| formula | case | functional | remark | minimum bond distance r_min(Mg–C) [Å] | longest Mg–C bond [Å] | shortest Mg–O_surf bond distance [Å] | distance from Mg to the farthest surface O atom bonded to it [Å] | Δz above the uppermost heavy atom of the adsorbate-free surface [Å] |
|---|---|---|---|---|---|---|---|---|
| amorphous Al2O3 bearing 7.2 OH groups per square nanometer | Mg atom (bonded to 2 C, and to 4 O of the surface) of intact adsorbed MgCp2, adsorbate coverage of 0.90 per nm² | r2SCAN+rVV10 | one small patch, and a learned potential made the glass; the surface is metastable, as it has a lower form; partly dissociated, with a bond stretched by over 18%; a bond of the surface opens | 2.29 | 2.47 | 2.03 | 2.27 | -0.5 |